First-principles data

HSE06@PBE gives the (110) surface of cubic gallium phosphide (13.6 Å film) a calculated direct band gap of 2.442 eV. In the lab, bulk GaP (zincblende, F-43m) shows a smallest direct gap of 2.78 eV (300 K).
DFT (PBEsol) gives Sn3CSi8 (Cm) a formation energy of 0.16 eV atom⁻¹.
DFT (PBEsol) predicts that the (110) surface of rock-salt titanium nitride (4.5 Å film) has a surface energy of 3.13 J/m2.
DFT (PBE) predicts that a neutral silicon vacancy in orthorhombic silicon carbide (SiC) (Imm2, no. 44) (under +2.25% of biaxial strain in the (110) plane, 32-atom cell, Si-rich) has a defect formation energy of 7.43 eV.
optB86b-vdW predicts that LiZrTa (P63/mmc) has a near-Fermi-level density of states (DOS, window half-width ≈ 0.2 eV) of 1.482 states/eV per atom.
r2SCAN meta-GGA predicts that the (110) surface of orthorhombic Zn$_{3}$SO$_{2}$ (Cmc2$_{1}$, no. 36) (15.3 Å film) has an avg. NN distance r$_{NN}$ of 2.015 angstrom, a slab thickness between the outermost nuclei of 14.15 angstrom and a shortest nearest-neighbor distance of 1.879 angstrom.
DFT (PBE) gives a neutral cobalt vacancy in rhombohedral tantalum cobalt nickel silicide (Ta$_{2}$CoNiSi$_{2}$) (R3m, no. 160) (24-atom cell, from the pure elements) (remark: doubtful: it includes the strain energy of another functional's geometry) a defect formation energy of 0.33 eV.
DFT (PBE) gives the (001) surface of monoclinic HZO (HfZrO$_{4}$) (P2$_{1}$, no. 4) (10.6 Å film) a shortest nearest-neighbor distance of 1.948 angstrom.
DFT-LDA gives an isolated sheet of rhombohedral tantalum disulfide (TaS$_{2}$) (R$\bar{3}$m, no. 166) (3 layers) a near-Fermi-level density of states (DOS, window half-width ≈ 0.2 eV) of 0.494 states/eV per atom.
DFT-LDA gives antifluorite potassium selenide a calculated VBM–CBM gap of 2.16 eV.
r2SCAN meta-GGA predicts that hexagonal molybdenum mononitride (MoN) (P6$_{3}$/mmc, no. 194) has a near-Fermi-level density of states (DOS, window half-width ≈ 0.4 eV) of 0.385 states/eV per atom.
DFT (PBEsol) gives the (100) surface of monoclinic magnesium zinc oxide (Mg$_{3}$Zn$_{2}$O$_{5}$) (C2/m, no. 12) (4.3 Å film) a surface energy of 2.58 J/m2.
r2SCAN meta-GGA gives a neutral titanium vacancy (site 1 of 3) in trigonal zirconium titanium nitride (ZrTi$_{5}$N$_{6}$) (P$\bar{3}$m1, no. 164) (48-atom cell) a near-Fermi-level density of states (DOS, window half-width ≈ 0.4 eV) of 0.355 states/eV per atom.
DFT (PBE) predicts that a (001) film of Cu3Al2 (about 10 Å thick ({103} on the underlying tetragonal axes)) has a WF of 4.40 eV.
r2SCAN+rVV10 predicts that the (100) surface of orthorhombic palladium nickel indium antimonide (PdNiInSb) (Pmn2$_{1}$, no. 31) (5.5 Å film) has a WF of 4.33 eV.
r2SCAN+D3(BJ) gives an isolated sheet of monoclinic SbGaSe$_{2}$Te (Cm, no. 8) (1 layer) a near-Fermi-level density of states (DOS, window half-width ≈ 0.2 eV) of 0.088 states/eV per atom.